{"compound": "MoTe₂", "system": "ultrathin sheet, in-plane uniaxial ε = +1.6%, ⊥ shortest lattice translation, other dimensions kept constant", "method": "DFT-LDA", "electron effective mass m* [m₀]": 0.52}
{"compound": "LiNbO₃", "space_group": "C2/m, monoclinic", "system": "biaxial ε∥ = -2.25%, (010) plane", "method": "DFT (PBE)", "remark": "doubtful", "electron effective mass m* [m₀]": 1.48}
{"compound": "O₉Pb₃SnTi₂", "space_group": "Cmmm, orthorhombic", "system": "under 1.5 GPa pressure", "method": "DFT (r2SCAN)", "remark": "doubtful", "electron effective mass m* [m₀]": 1.30}
{"compound": "ScIn2AlN4", "space_group": "C2", "method": "r2SCAN+D3(BJ)-ATM", "electron effective mass m* [m₀]": 0.23}
{"compound": "AuF₅Li₄", "space_group": "R3̄m, rhombohedral", "method": "DFT (PBE)", "electron effective mass m* [m₀]": 2.15}
{"compound": "Ge₃Si₂Sn", "space_group": "Cc, monoclinic", "method": "LAK", "remark": "doubtful", "electron effective mass m* [m₀]": 0.15}
{"compound": "Ba3SrTi2O8", "space_group": "Amm2", "system": "on the lattice of Ba3SrZr2O8", "method": "DFT (r2SCAN)", "remark": "doubtful", "electron effective mass m* [m₀]": 0.80}
{"compound": "Li₅O₅Sb", "space_group": "C2/m, monoclinic", "system": "[001] axis strained uniaxially by +1.5%", "method": "DFT (PBE)", "electron effective mass m* [m₀]": 0.52}
{"compound": "ordered Mg₀.₅Zn₀.₅Al₂O₄", "space_group": "F4̄3m, cubic", "method": "DFT (r2SCAN)", "electron effective mass m* [m₀]": 0.38}
{"compound": "O₆PbSnTiZr", "space_group": "Imm2, orthorhombic", "system": "biaxial ε∥ = -1.2%, (001) plane", "method": "DFT (r2SCAN)", "remark": "doubtful", "electron effective mass m* [m₀]": 1.09}
{"compound": "Pb₂SSe₂Zn", "space_group": "Cm, monoclinic", "method": "GLLB-SC", "electron effective mass m* [m₀]": 0.35}
{"compound": "LaO₆Sc₂Y", "space_group": "I4̄2m, tetragonal", "method": "DFT-LDA", "electron effective mass m* [m₀]": 0.99}